First-principles data

| Crystal | Space group | Case | Method | Remark | Result | observed |
|---|---|---|---|---|---|---|
| Sr6Mg23Zn | Fm-3m | - | r²SCAN | - | volume per atom 27.9 A^3/atom | - |
| ZnWN2 | P63/mmc | - | HSE | - | calculated minimum direct band gap 2.39 eV | - |
| Ti2NbC3 (10-12) | P-3m1, No. 164 | - | r²SCAN | - | electron work function 3.93 eV | - |
| ordered Mg0.5Hg0.25Zn0.25Se | I-42m, No. 121 | - | r2SCAN+rVV10 | - | maximum directional lattice thermal conductivity at 300 K from the Boltzmann transport equation with r2SCAN 2.49 W/(m K) | - |
| KNbS2 (0001) | R3m, No. 160 | - | r²SCAN | may be polar | surface energy 0.55 J m⁻² | - |
| CrB2 | P63/mmc | (10-13) surface, no spin | r²SCAN | - | electron work function 4.08 eV | CrB2 (P6/mmm): work function = 3.36 eV |
| ordered Hg0.5Zn0.5I2 | I-4, No. 82 | - | r²SCAN | - | calculated minimum direct band gap 2.26 eV | - |
| ordered GaSe0.75S0.25 | P63/mmc, No. 194 | - | r2SCAN+rVV10 | - | bulk modulus 33 GPa | - |
| Ru3AlB2 | Pmm2, No. 25 | - | r²SCAN | - | total magnetic moment per atom 0.00 μ_B/atom | - |
| Sb2Te3 | P-3m1 | temperature: 300 | r2SCAN+rVV10 | - | maximum directional lattice thermal conductivity at 300 K from the Boltzmann transport equation with r2SCAN 2.27 W/(m K); lattice contribution to the thermal conductivity at 300 K (directional average, single isotope per element, r2SCAN + BTE) 1.70 W/(m K); four-phonon contribution to the total scattering rate of heat-carrying phonons at 300 K (BTE, r2SCAN) 8.6 %; phonon mean free path at 50% cumulative lattice thermal conductivity at 300 K (BTE, r2SCAN) 19.8 nm; κ_L along a at 300 K (BTE, r2SCAN) 2.27 W/(m K); lattice thermal conductivity along the b axis at 300 K (BTE, r2SCAN) 2.27 W/(m K) | Sb2Te3 (R-3m): thermal conductivity = 4 W/(m K) (in the basal plane, bulk, approximate) |
| PbLaGaTiO6 (01-15) | R3, No. 146 | - | r²SCAN | - | surface energy 1.11 J m⁻² | - |
| La4Sb3 | I4/mmm | - | GGA-PBEsol | - | total magnetic moment per atom 0.00 μ_B/atom | - |
| ordered Hf0.5Ti0.5N (100) | I41/amd, No. 141 | - | r²SCAN | - | surface energy 1.54 J m⁻² | - |
| Cs4Rb4Au7Br | P-43m, No. 215 | - | G0W0 from r2SCAN, before the exciton | - | calculated fundamental gap from G0W0 without electron–hole interaction 2.64 eV | - |
| HgZnTe2 | I-42d | - | an optimally tuned hybrid (PBE-based) | - | short-range HFX fraction α_SR (tuned) 29.7 %; position variance ⟨r²⟩ − ⟨r⟩² of the tuning Wannier function 4.64 Å² | - |
| Nb4SiBi2 | I4/mcm, No. 140 | - | r2SCAN, with independent particles | - | thin-film extinction coefficient (k) at λ = 193 nm 2.55; thin-film refractive index (n) at λ = 193 nm 1.70; thickness for OD 3 at 193 nm 42 nm | - |